DFT results

Crystal; Symmetry; Case; Method; CBM effective mass [mₑ]; lab value
W₄SSe₇; #156; +2.4% biaxial strain in the (0001) plane, other dimensions held; GFN1-xTB (tight binding); 0.61; -
potassium sodium oxide KNaO; #216; -; PBE; 0.36; -
sodium tantalum niobium oxide Na₂TaNbO₆; #123; -; optB88-vdW; 0.40; -
Ca₃O₂Se; #164; -; LDA (VWN); 0.48; -
silica; #46; +1% biaxial strain in the (001) plane; r²SCAN; 0.60; SiO2 (amorphous): electron mass = 0.5 m_e (film, tunnelling effective mass, thermally grown thin oxide, Fowler-Nordheim tunnelling)
CdPbSSe; #160; +1% biaxial strain in the (11-20) plane; PBEsol; 0.21; -
thenardite (sodium sulfate); #70; +3% biaxial strain in the (001) plane; WC; 0.52; -
Mg₂SnGeO₆; #146; -; TASK; 0.36; -